## GeBiSbSe4, sheet, two layers, turned 180°, Se over a deeper Se
rSCAN results
remark: doubtful
E_vac − EF: 4.84 eV

## TiSe2, two-dimensional structure
DFT (LDA) results
E_vac − EF: 5.53 eV

## Cd2AsBr, sheet
PBE+D3(BJ) results
remark: doubtful
E_vac − EF: 4.51 eV

## C, two-dimensional structure, two layers, parallel, C over C
DFT (LDA) results
remark: doubtful
E_vac − EF: 4.45 eV

## B2CTe, sheet, two layers, turned 180°, B over Te
rev-vdW-DF2 results
remark: doubtful
E_vac − EF: 3.28 eV

## VSSe, two-dimensional structure, two layers, parallel, Se over S
DFT (LDA) results
remark: doubtful
E_vac − EF: 5.62 eV

## GaCBr, two-dimensional structure, two layers, parallel, Br over Ga
r2SCAN+D3(BJ) results
E_vac − EF: 5.67 eV

## GeSb2S4, sheet, two layers, turned 180°, S over Sb
rev-vdW-DF2 results
remark: doubtful
E_vac − EF: 4.92 eV

## NbS2, two-dimensional structure, two layers, parallel, S over a hollow
PBE+D3(BJ) results
E_vac − EF: 6.06 eV

## PtClBr, sheet
PBE+D3(BJ) results
remark: doubtful
E_vac − EF: 5.22 eV

## HfSeTe, two-dimensional structure, two layers, turned 180°, Te over Te
optB88-vdW results
E_vac − EF: 5.04 eV

## NbSSe, two-dimensional structure, two layers, parallel, Se over Nb
rSCAN results
remark: doubtful
E_vac − EF: 6.06 eV

## IrO2, two-dimensional structure, two layers, parallel, O over a deeper O
DFT (LDA) results
E_vac − EF: 6.55 eV

## Cd2PCl, two-dimensional structure, two layers, turned 180°, Cd over Cd
PBE+D3 results
remark: doubtful
E_vac − EF: 4.57 eV

## TiSSe, two-dimensional structure
PBE+D3(BJ) results
remark: doubtful
E_vac − EF: 5.47 eV

## HfSTe, sheet, two layers, turned 180°, Te over S
DFT-PBE results
remark: doubtful
E_vac − EF: 4.91 eV

## NbOS, two-dimensional structure, two layers, turned 180°, O over Nb
DFT-PBE results
remark: doubtful
E_vac − EF: 6.01 eV

## YInCl2, two-dimensional structure, two layers, parallel, Cl over Cl
DFT (LDA) results
remark: doubtful
E_vac − EF: 4.82 eV

## TaS2, two-dimensional structure, two layers, parallel, S over S
r2SCAN+rVV10 results
E_vac − EF: 5.14 eV

## SbNbC2, two-dimensional structure, two layers, turned 180°, Sb over Nb
DFT (LDA) results
E_vac − EF: 4.72 eV

## Bi3N4, two-dimensional structure, two layers, turned 180°, N over Bi
PBE+D3(BJ) results
remark: doubtful
E_vac − EF: 6.29 eV

## VS2, two-dimensional structure, two layers, turned 180°, S over a hollow
DFT (LDA) results
remark: doubtful
E_vac − EF: 6.31 eV

## B2S2Te, two-dimensional structure, two layers, parallel, S over a deeper S
revPBE+D3(BJ) results
E_vac − EF: 3.60 eV

## Ti2Te2P, two-dimensional structure, two layers, parallel, Te over Te
DFT (LDA) results
E_vac − EF: 5.19 eV